First-principles data

| Formula | Space group | Functional | Highest frequency in the r²SCAN phonon dispersion [cm^-1] | r²SCAN minimum phonon frequency (negative if imaginary, otherwise set to 0) [cm^-1] | Frequency of the lowest-lying optic mode at the Brillouin-zone centre (r²SCAN, imaginary taken as negative) [cm^-1] | Centroid of the Sb-projected phonon DOS calculated with r2SCAN [cm^-1] | one-dimensional root-mean-square displacement of antimony at 298 K from dispersion-corrected r2SCAN [Å] |
|---|---|---|---|---|---|---|---|
| NiYSb | F-43m, #216 | r2SCAN+rVV10, harmonic | 215 | 0 | 170 | 137 | 0.069 |